Computed values

| Crystal | Symmetry | System | Theory | Energy of adsorption E_ad of H bound to an anion [eV] |
|---|---|---|---|---|
| SrGe4O9 | P321 | (10-10) surface | DFT-r2SCAN | -0.06 |
| DyFeO3 orthoferrite (100) surface | - | - | r2SCAN+U | -0.88 |
| Sr2NiWO6 | I4/m | (101) surface, on: anion | r2SCAN+U | -0.46 |
| perovskite MnO3Y (100) surface | - | - | r2SCAN+U | -0.74 |
| schafarzikite-type NiO4Sb2 (110) surface | - | - | r2SCAN+U | 0.86 |
| hexagonal Gd2O3 (0001) surface | - | on: anion | DFT-r2SCAN | 1.68 |
| O5ScTi2 (010) surface | Cc | - | r2SCAN+U | -0.36 |
| O5PVZn (100) surface | C2/c | - | r2SCAN+U | 0.50 |
| As2Ni2O8Sr (0001) surface | R-3 | - | r2SCAN+U | 0.77 |
| ErTa3O9 | P21/m | (10-2) surface | DFT-r2SCAN | 0.79 |
| BaO6TeV (10-12) surface | P-31c | - | r2SCAN+U | -1.34 |
| CaO2V (10-14) surface | R-3m | - | DFT-r2SCAN | 1.44 |